Simulation summary

MoFeNiRh in I-4m2 / r2SCAN+SOC / Mo orbital magnetic moment (spin quantization axis along c): 0.016 Bohr magnetons / Ni orbital magnetic moment (spin quantization axis along c): 0.007 Bohr magnetons / Rh orbital magnetic moment (spin quantization axis along c): 0.010 Bohr magnetons / orbital moment of Mo for a-axis magnetisation: 0.004 Bohr magnetons / orbital moment of Fe for a-axis magnetisation: 0.053 Bohr magnetons
La2Y3Au2 in C2/m / r2SCAN / Au NQCC (absolute value): 323 MHz / highest-frequency Au NQR line: 169 MHz
Bi6GeTe10 in R-3m / r2SCAN+rVV10 / largest phonon frequency in the Brillouin zone: 152 1/cm
Ba2AuAl4Ge3 in P-4m2 / r2SCAN / Au NQCC (absolute value): 324 MHz / highest-frequency Au NQR line: 162 MHz